First-principles data

Formula; Space group; Method; Result
InZn4Ag; F-43m; r2SCAN; "plasma frequency 7.00 eV; rms Fermi velocity 11.8 ×10⁵ m/s; resistivity times mean free path 12.2 ×10⁻¹⁶ Ω m²"
Al2GaPd2; P-3m1; r2SCAN; "plasma frequency 5.96 eV; rms Fermi velocity 9.86 ×10⁵ m/s; resistivity times mean free path 14.3 ×10⁻¹⁶ Ω m²; lowest plasma frequency 4.72 eV; highest plasma frequency 6.49 eV; resistivity times mean free path along best axis 12.2 ×10⁻¹⁶ Ω m²"
Au4RhCa5; P4/mmm; r2SCAN; "plasma frequency 5.42 eV; rms Fermi velocity 6.74 ×10⁵ m/s; resistivity times mean free path 12.8 ×10⁻¹⁶ Ω m²; lowest plasma frequency 5.22 eV; highest plasma frequency 5.79 eV; resistivity times mean free path along best axis 11.9 ×10⁻¹⁶ Ω m²"
Sn4Cu2Ca3; C2/m; r2SCAN; "plasma frequency 3.71 eV; rms Fermi velocity 6.08 ×10⁵ m/s; resistivity times mean free path 22.6 ×10⁻¹⁶ Ω m²; lowest plasma frequency 2.34 eV; highest plasma frequency 4.31 eV; resistivity times mean free path along best axis 16.8 ×10⁻¹⁶ Ω m²"
Ru3Fe3MgP4; P-6m2; r2SCAN; "plasma frequency 1.76 eV; rms Fermi velocity 1.63 ×10⁵ m/s; resistivity times mean free path 30.0 ×10⁻¹⁶ Ω m²; lowest plasma frequency 1.49 eV; highest plasma frequency 2.20 eV; resistivity times mean free path along best axis 21.3 ×10⁻¹⁶ Ω m²"
Bi5Ga2In5; C2/m; r2SCAN+rVV10; "plasma frequency 5.19 eV; rms Fermi velocity 8.39 ×10⁵ m/s; resistivity times mean free path 16.5 ×10⁻¹⁶ Ω m²; lowest plasma frequency 3.43 eV; highest plasma frequency 6.75 eV; resistivity times mean free path along best axis 11.0 ×10⁻¹⁶ Ω m²"
Pd9Mn2Sb; P4/mmm; r2SCAN; "plasma frequency 3.69 eV; rms Fermi velocity 3.48 ×10⁵ m/s; resistivity times mean free path 15.3 ×10⁻¹⁶ Ω m²; lowest plasma frequency 3.56 eV; highest plasma frequency 3.76 eV; resistivity times mean free path along best axis 15.0 ×10⁻¹⁶ Ω m²"
Sc6ZnAs2; P-62m; r2SCAN; "plasma frequency 1.86 eV; rms Fermi velocity 2.51 ×10⁵ m/s; resistivity times mean free path 38.7 ×10⁻¹⁶ Ω m²; lowest plasma frequency 1.52 eV; highest plasma frequency 2.39 eV; resistivity times mean free path along best axis 24.3 ×10⁻¹⁶ Ω m²"
GaCr4V5; P4/mmm; r2SCAN; "plasma frequency 3.26 eV; rms Fermi velocity 2.75 ×10⁵ m/s; resistivity times mean free path 14.6 ×10⁻¹⁶ Ω m²; lowest plasma frequency 0.93 eV; highest plasma frequency 3.93 eV; resistivity times mean free path along best axis 10.2 ×10⁻¹⁶ Ω m²"
FeZn8; I4/mmm; r2SCAN; "plasma frequency 5.46 eV; rms Fermi velocity 8.27 ×10⁵ m/s; resistivity times mean free path 14.6 ×10⁻¹⁶ Ω m²; lowest plasma frequency 5.12 eV; highest plasma frequency 6.08 eV; resistivity times mean free path along best axis 11.8 ×10⁻¹⁶ Ω m²"
BaLaAu2Sb2; P63/mmc; r2SCAN+rVV10; "plasma frequency 1.89 eV; rms Fermi velocity 3.17 ×10⁵ m/s; resistivity times mean free path 46.8 ×10⁻¹⁶ Ω m²; lowest plasma frequency 1.44 eV; highest plasma frequency 2.08 eV; resistivity times mean free path along best axis 39.6 ×10⁻¹⁶ Ω m²"
ZnRhSc2; Fm-3m; r2SCAN; "plasma frequency 5.44 eV; rms Fermi velocity 5.96 ×10⁵ m/s; resistivity times mean free path 10.1 ×10⁻¹⁶ Ω m²"